First-principles data

DFT-r2SCAN run on Rb2In2PbSn (P4mm) finished: lattice parameter along the a axis = 4.961 Å, unit cell dimension c = 8.961 Å, mass density = 5.470 g cm⁻³, mean NN distance = 3.282 Å
DFT-r2SCAN run on Li4Ag5 (I4/mmm), with the lattice vectors of Ag5Cu4 finished: average DOS within approximately ±0.2 eV of the Fermi level = 0.297 states/eV per atom
LDA+U run on cubic ZrPbO3 (remark: doubtful) finished: hole conductivity effective mass (directional harmonic mean) = 1.587 m0
PET-MAD-S 1.6 (machine-learned potential) run on Rh3HfB (Pm-3m) finished: formation enthalpy = -0.81 eV/atom
DFT-HSE06 run on SrN6 (P21/m), with the lattice vectors of BaN6 finished: calculated minimum vertical band gap = 5.270 eV
r2SCAN+SOC run on WNb6TaC4 (P3m1), +1% (0001) biaxial strain finished: calculated band gap = 0.00 eV
DFT-r2SCAN run on FeLa2LiO6 (R-3), +1.5% [0001] uniaxial strain, lateral dimensions fixed (remark: not the ground state) finished: CBM effective mass = 1.54 m0
PET-OMat-S (machine-learned potential) run on Ni5Pt6Si (Cmmm) finished: VRH shear modulus G = 70.55 GPa, Young's modulus E in the Hill approximation = 190.8 GPa, Voigt-Reuss-Hill Poisson ratio ν_VRH = 0.352, polycrystalline longitudinal elastic wave velocity vl = 4.474 km s⁻¹, polycrystalline transverse sound velocity = 2.136 km s⁻¹, Debye temperature derived from elastic moduli = 301.5 K